Computed values

When [Pb(C3H3O4)(H2O)3]⁺(aq) (roughly square pyramidal, singlet, ligand bound by 2 carboxyl O, protonated at carboxyl O; ligand, in any protonation state: malonate) is calculated with ωB97M-V/SMD//B3LYP-D4 with no outer waters, the Pb IAO atomic charge is 1.34 e, the q_IAO(mal) is -0.65 e, the average IAO charge per water ligand is 0.10 e and the charge of the most positive hydrogen atom in the intrinsic atomic orbital basis is 0.435 e.